With AM05, we obtain for Ti2Si in P4/nmm, No. 129 a calculated Eg of 0.00 eV.